MS1 gives the (001) surface of SrCrO4 in I41/a (6.1 Å film) (remark: doubtful: it includes the strain energy of another functional's geometry) a γ_surf of 0.37 J/m².
HSE predicts that copper-site platinum in CuAg5 in P-3m1 (1 in 4) has a substitution energy E_sub of -0.48 eV.
r²SCAN+D3(BJ) gives a neutral vacancy (site 1 of 4) in Se in P212121 (32-atom cell) an average outward relaxation of the first-neighbor shell around the defect of -0.890 Å and a max. displacement of host atoms of 1.732 Å.
HSE predicts that the neutral strontium self-interstitial in In3Mg5Sr2 in P-4m2 (30-atom cell, from the pure elements) (remark: doubtful: it includes the strain energy of another functional's geometry) has a defect formation enthalpy ΔHf of 0.17 eV.
GFN1-xTB (tight binding) predicts that a neutral Ru interstitial in hcp Ru in P63/mmc (36-atom cell, from the pure elements) has a defect formation enthalpy ΔHf of 7.28 eV.
GGA-PBEsol predicts that an Al4CoTi(0 1 0) slab in Amm2 (3.9 Å film) has a calculated E_gap of 0.00 eV.
r²SCAN predicts that Ni2Ti3 in P4/mmm has a cell volume per atom of 14.1 Å³/atom.
HSE gives the (100) surface of Pb2OF2 in P42/nmc (8.2 Å film) a γ_surf of 0.25 J/m².
r²SCAN+SOC gives an AgAu3(1 0 0) slab in I4/mmm (6.1 Å film) (remark: doubtful: it includes the strain energy of another functional's geometry) a γ_surf of 1.11 J/m².
EAM (force field) gives a NiPt2Fe3(1 1 0) slab in P4/mmm (11.2 Å film) a γ_surf of 2.39 J/m².
MACE-MPA-0 (machine-learned potential) gives Cu substituting for In (site 2 of 2) in InSb-IV in Cmcm (1 in 12) a substitution energy E_sub of 0.79 eV.
GGA-PBEsol gives tin-site lead (4-fold site) in Sn3GaRh4Ca2 in C222 (1 in 9) an electronic density of states near the Fermi level (within about 0.4 eV) of 0.497 states/eV per atom.
r²SCAN+rVV10 gives indium-site cadmium in Al2GaInSb4 in I-4 (1 in 5) (remark: doubtful) a substitution energy E_sub of 0.67 eV.
PET-OMat-S (machine-learned potential) predicts that Ni2Co6PtIr in Pm has a shear sound speed (polycrystalline) of 2.974 km/s and a Debye temperature from elastic constants of 431.2 K.
GGA-PBEsol gives Ni3PtMn2 in P2/m (remark: doubtful: it relaxed to a cell whose proportions differ from the given one's by over 8%) a total magnetic moment per atom of 1.40 μB/atom.
GGA-PBEsol gives neutral oxygen in an interstitial position in In4BSb5 in Cm (30-atom cell, from the pure elements) a defect formation enthalpy ΔHf of -2.98 eV.
r²SCAN+SOC gives zirconium-site hafnium in Zr2Mg in C2/m (1 in 24) (remark: doubtful: it includes the strain energy of another functional's geometry) a substitution energy E_sub of 0.02 eV.
GGA-PBEsol gives a neutral Cd vacancy (site 2 of 2) in Mg3Cd2ZnSe6 in P3m1 (48-atom cell) a cell spin magnetic moment of 0.059 μ_B and a largest local spin magnetic moment μ_spin of 0.017 μ_B.
rev-vdW-DF2 predicts that As2OSeS in C2/m has a cell volume per atom of 19.9 Å³/atom.
r²SCAN gives Ga3In3As4Sb2 in Pm a unit-cell parameter a of 7.413 Å, a b of 4.264 Å and a lattice parameter c of 10.50 Å.
GGA-PBEsol predicts that a neutral indium vacancy in InZr4MgC2 in P-6m2 (32-atom cell) has an electronic density of states near the Fermi level (within about 0.4 eV) of 0.622 states/eV per atom.
SevenNet-0 (machine-learned potential) predicts that phosphorus-site silicon (3-fold site) in Zn2Cu2Ca3P4 in P-3m1 (1 in 12) has a substitution energy E_sub of 1.57 eV.
HSE predicts that an In3Ir2Sc3(10-10) slab in P-62m (12.8 Å film) has a vacuum work function of 3.54 eV.
PBEsol+D3(BJ) gives the (10-10) surface of SnAs in P63/mmc (3.4 Å film) (remark: doubtful) a vacuum work function of 4.54 eV.
r²SCAN+rVV10 gives the (100) surface of Ca2MgNi2 in Immm (10.3 Å film) a γ_surf of 1.10 J/m².
r²SCAN50 predicts that BeCd2Mg3S3Te3 in Cm has an optical absorption threshold at 10 per micron of 5.897 eV, an optical reflectance for 589 nm light of 12.20 %, a real refractive index (589 nm) of 2.074, a 589 nm extinction coefficient of 0.000, a real refractive index (193 nm) of 2.938 and a 193 nm extinction coefficient of 0.310.
r²SCAN gives Li substituting for Pt in fluorite-type PtAl2 in Fm-3m (1 in 16) a unit-cell parameter a of 5.911 Å, a mean distance between the dopant and its 8 nearest neighbours of 2.627 Å and a change in cell volume per atom of 0.332 %.
GGA-PBEsol predicts that a (001)-cut slab of Ga2V2Nb (about 10 Å thick ({110} on the underlying tetragonal axes), with W for the outermost V) has an electronic density of states near the Fermi level (within about 0.2 eV) of 0.956 states/eV per atom.
PBEsol+D3(BJ) gives the (110) surface of CePdIn4 in Cmcm (4.4 Å film) (remark: doubtful: differences from other cells or methods may come from unequal k-meshes, smearings or other settings) a degree of spin polarisation around EF of 63.50 %.
HSE predicts that Zr substituting for V in NaCaVO4 in Cmcm (1 in 4) (remark: doubtful: the run may have ended in a false, metastable or unconverged electronic or spin state) has a calculated largest Eg near the Fermi energy of 3.828 eV, a calculated energy separation between the highest filled and lowest empty states of 0.000 eV and a largest local spin magnetic moment μ_spin of 0.365 μ_B.
HSE gives sodium-site calcium (7-fold site) in PdNa2S2 in Cmc21 (1 in 12) a calculated largest Eg near the Fermi energy of 1.883 eV and a calculated energy separation between the highest filled and lowest empty states of 0.000 eV.
SevenNet-l3i5 (machine-learned potential) predicts that sulfur-site iodine (site 1 of 5) in Sn3ZrS5Te3 in P3m1 (1 in 15) (remark: doubtful: it includes the strain energy of another functional's geometry) has a substitution energy E_sub of 0.09 eV.